First-principles data

When 2H-copper(I) gallium oxide [P6<sub>3</sub>/mmc] is calculated with PBE, the lowest optical phonon frequency at Γ (imaginary shown as negative) is 50.71 cm^-1, the relative permittivity ε<sub>r</sub> (electronic contribution, averaged over directions) is 5.797 and the n<sub>∞</sub> (orientational average) is 2.408.